DFT results

AgIrTeO6 (space group P-31c) by r2SCAN (remark: without LO-TO splitting) => highest Γ-point phonon frequency 651 1/cm
lanthanum triiodide (space group Cmcm, no. 63) by r2SCAN+rVV10 (remark: without LO-TO splitting) => highest Γ-point phonon frequency 144 1/cm